## GeIBr (R-3m)
HSE06+D3 results
ΔHf: -0.43 eV per atom

## alpha-Al2O3, temperature: 300
HSE06 results
largest eigenvalue of the κl tensor at 300 K (HSE06 + BTE): 38.08 W/m·K
isotopically pure mean κL at 300 K (HSE06, BTE): 35.74 W/m·K
fractional four-phonon scattering rate Γ4/Γ_tot of heat-carrying phonons at 300 K from the HSE06 Boltzmann transport equation (BTE): 3.1 %
phonon mean-free-path at a normalised accumulated thermal conductivity of 0.5 at 300 K (Peierls–Boltzmann equation, HSE06): 49.0 nm
κph(300 K) along a from HSE06 Boltzmann transport calculations: 34.49 W/m·K
BTE-calculated LTC along the b axis at 300 K using HSE06: 34.49 W/m·K
experimental value: thermal conductivity 0.3 W/(cm K) (corundum, in the basal plane, 298 K)

## Y4In4O11 (P1)
r2SCAN+rVV10 results
shear elastic modulus: 61 GPa
Young's modulus E: 161 GPa

## Mn3O4Rb2 (C2/c, No. 15)
Boltzmann equation in the hybrid HSE06 results
κC/(κP + κC) at 300 K (phonon BTE, HSE06): 17.56 %
mode-averaged phonon linewidth normalized by frequency at 300 K with the HSE06 hybrid functional: 3.1 %

## N2TiW (P4/mmm, No. 123)
Meep, on r2SCAN results
WGP extinction ratio at 365 nm: 11.1 dB
wire-grid transmission for the passed polarisation at 365 nm: 54 %

## As2EuRu2 (I4/mmm, No. 139)
time-dependent r2SCAN results
energy loss at the strongest EEL peak by time-dependent density functional theory: 20.4 eV

## CaRu3Ta2 (P-3m1, No. 164), spin-orbit: if heavy
the Boltzmann equation for a metal (on r2SCAN's electron-phonon coupling, with PBEsol's spin-orbit correction) results
resistivity due to phonon scattering at 300 K, calculated with the r2SCAN functional and any correction for spin-orbit interaction: 13.03 μΩ cm
electrical resistivity due to phonon scattering at 300 K in the direction of highest conductivity (r²SCAN plus any spin-orbit coupling correction): 12.95 μΩ cm
resistivity anisotropy ρ_max/ρ_min (r2SCAN, with any spin-orbit correction): 1.01
r2SCAN electron mean free path at 300 K, including any spin-orbit correction: 23.7 nm
τ_Drude(300 K): 26.78 fs
line resistivity at 8 nm linewidth and 300 K (square cross-section, r2SCAN with any spin-orbit coupling correction): 35.5 μΩ cm

## F2OSeTb2 (P6_3/m, No. 176), (10-11) facet
r²SCAN results
surface energy γ: 0.97 J/m2